Simulation summary

Compound & Space group & Case & Theory & N(E) within ~0.2 eV of E$_{F}$ [states/eV per atom] \\
\hline
tetragonal LaIr$_{5}$Al$_{2}$ & I4/mmm & in the LaPt$_{5}$Al$_{2}$ lattice & HSE06 & 0.436 \\